First-principles data

trigonal RhLiRb2Br6 (P-3m1), (11-20) facet, thickness t = 10.9 Å | r²SCAN | surface energy per unit area 0.2 J/m2
Ti2Pd2GaBi (I-42d), (110) surface, 4.3 Å film | optB88-vdW (remark: doubtful: it includes the strain energy of another functional's geometry) | surface energy per unit area 1.3 J/m2
trigonal Cd2PbSTe2 (P3m1), (11-20) facet, thickness t = 11.7 Å | r²SCAN | surface energy per unit area 0.2 J/m2
La2AuAl6Ge4 (R-3m), (10-11) surface, 7.3 Å film | r2SCAN+SOC (remark: doubtful: it includes the strain energy of another functional's geometry) | surface energy per unit area 1.1 J/m2